DFT results

r2SCAN with spin–orbit coupling gives valence-band holes in Ba₈Bi₄OF₂ (I4/mmm) (remark: The undoped crystal's own electrons and holes change the coefficient by 10 μV/K or more up to 10¹⁹ per cm³ at 300 K, up to 10¹⁹ at 600 K and up to 10²⁰ at 900 K, and the second set's often at heavier doping and lower temperature too. Those values hang on the gap, and on giving electrons and holes the same relaxation time. r2SCAN usually makes a gap too narrow. HSE06 gives these bands a gap of 0.38 eV) a Seebeck coefficient at 900 K (doping 1e+18 per cm³) of 44 μV/K, a Seebeck coefficient at 900 K (doping 1e+19 per cm³) of 60 μV/K and a Seebeck coefficient at 900 K (doping 1e+20 per cm³) of 105 μV/K.
When CaSeO4 (I41/a) is measured, the density is 3.93 g/cm³ (tetragonal). r2SCAN predicts that CaSeO4 (I41/a) has an energy above hull of 0.0 meV/atom, a cohesive energy of 4.48 eV/atom and a density of 4.09 g/cm³.
HSE06 with spin–orbit coupling predicts that holes in Sr5Te4S (I4/mmm) has a highest power factor over relaxation time (with a coefficient of at least 100 microvolt per K, 600 K) of 8.6 ×10¹⁰ W/(m K² s).
r2SCAN gives tin dioxide (Pbcn) a mean linear thermal expansion (1000 K) of 5.8 ppm/K and a mean linear thermal expansion (1300 K) of 5.9 ppm/K.
r2SCAN gives Al2SiO4F2 (Pnma) a rms displacement along one axis at 298 K (Al) of 0.056 Å, a rms displacement along one axis at 298 K (Si) of 0.050 Å, a rms displacement along one axis at 298 K (O) of 0.062 Å and a rms displacement along one axis at 298 K (F) of 0.077 Å.
r2SCAN with spin–orbit coupling gives electrons in YP3O9 (Cc) a Seebeck coefficient at 300 K (doping 1e+18 per cm³) of -418 μV/K, a Seebeck coefficient at 300 K (doping 1e+19 per cm³) of -227 μV/K and a Seebeck coefficient at 300 K (doping 1e+20 per cm³) of -76 μV/K.
r2SCAN predicts that Sr₂Zn₂O₂SeS (P3m1) (300 K) has a frequency below which heat is carried in 100 nm grains (50%) of 75 cm-1 and a frequency below which heat is carried in 100 nm grains (90%) of 167 cm-1.
r2SCAN and r2SCAN+rVV10 gives ordered In₀.₅Al₀.₅Sb (R3m) a highest polar longitudinal frequency of 323 cm-1.